DFT results

CsBeScTe<sub>3</sub> [No. 63]
functional: r2SCAN+rVV10 shifted to the HSE06 gap
refractive index at 589 nm (along a): 3.11
refractive index at 589 nm (along b): 2.67
refractive index at 589 nm (along c): 3.16

ScVFe<sub>2</sub> [No. 123]
functional: r2SCAN
nearest neighbours (V–Fe): 2.54 Å
nearest neighbours (Sc–Fe): 2.80 Å

La<sub>2</sub>SeF<sub>4</sub> [No. 136]
functional: r2SCAN shifted to the HSE06 gap
onset of direct absorption at 1 per μm: 4.58 eV
calculated onset above band gap: 0.02 eV
onset of direct absorption at 10 per μm: 4.79 eV
direct absorption at 589 nm: 0.00 per μm
efficiency of an ideal solar cell 0.5 μm thick by direct absorption: 0.0 %

Y4BiTe2Se [P2/m]
functional: r2SCAN+rVV10
volume: 28.2 Å³ per atom

Nb<sub>8</sub>W<sub>2</sub>Mo [No. 12]
functional: r2SCAN
width of hyperbolic range: 0.00 eV
mean interband ε2 from 800 to 2500 nm: 42

Ca<sub>4</sub>RhPd<sub>3</sub> [No. 123]
functional: r2SCAN
absorption of a small sphere in water (400 to 700 nm): 38 μm²/μm³
absorption of a small sphere in water (700 to 1350 nm): 4.7 μm²/μm³

KCuPO<sub>4</sub>·H<sub>2</sub>O [No. 14]
functional: r2SCAN+U
electrons per atom (filled shells, K 3p): 6.0
band centre from the valence band top (filled shells, K 3p): -11.11 eV
electrons per atom (filled shells, Cu 3d): 9.2
band centre from the valence band top (filled shells, Cu 3d): -3.31 eV
electrons per atom (filled shells, H 1s): 0.4
band centre from the valence band top (filled shells, H 1s): -6.50 eV

monoclinic MgRbScSe3 [P21/m]
functional: r2SCAN+rVV10
distance to the next valence band: 0.13 eV

FeNi2Zn [Cmmm]
functional: r2SCAN
magnetisation: 1.03 T
spin polarisation at Fermi level: -32 %

TlCrI4 [C2/c]
functional: r2SCAN+U+rVV10
electrons per atom (filled shells, Tl 6s): 2.0
band centre from the valence band top (filled shells, Tl 6s): -4.33 eV
electrons per atom (filled shells, Tl 6p): 0.9
electrons per atom (filled shells, Cr 3d): 4.7
band centre from the valence band top (filled shells, Cr 3d): -2.59 eV
electrons per atom (filled shells, I 5p): 5.3

Au<sub>5</sub>Si<sub>2</sub>Te<sub>7</sub> [No. 5]
functional: r2SCAN+rVV10
electrons per atom (filled shells, Au 5d): 9.7
band centre from the Fermi level (filled shells, Au 5d): -4.13 eV
electrons per atom (filled shells, Si 3p): 2.5
electrons per atom (filled shells, Te 5s): 1.8
band centre from the Fermi level (filled shells, Te 5s): -11.88 eV
electrons per atom (filled shells, Te 5p): 4.3

Pb<sub>3</sub>Bi<sub>2</sub>F<sub>12</sub> [No. 1]
functional: r2SCAN
energy above hull: 56 meV/atom
cohesive energy: 3.94 eV/atom
density: 7.91 g/cm³
formation energy with spin-orbit coupling: -2.413 eV/atom

YbAl<sub>2</sub>C<sub>2</sub> [No. 164]
functional: r2SCAN
states at Fermi level with spin-orbit coupling: 0.91 per eV per atom

ZnCl2 [I-42d]
functional: r2SCAN+rVV10
field gradient Vzz (Zn): -0.194 ×10²¹ V/m²
field gradient's asymmetry (Zn): 0.00
quadrupole coupling size (Zn): 0.572 MHz
highest NQR line (Zn): 0.172 MHz
field gradient Vzz (Cl): -12.2 ×10²¹ V/m²
field gradient's asymmetry (Cl): 0.80

G-phase Hf<sub>6</sub>Co<sub>7</sub>Al<sub>16</sub>
functional: r2SCAN
site moments (Hf): 0.22 μB

Y2Te5O13 [P-1]
functional: r2SCAN+rVV10
elastic constant (C44): 23.5 GPa
elastic constant (C55): 36.1 GPa
elastic constant (C66): 26.5 GPa
elastic constant (C14): 6.5 GPa
elastic constant (C15): -0.9 GPa
elastic constant (C16): 1.8 GPa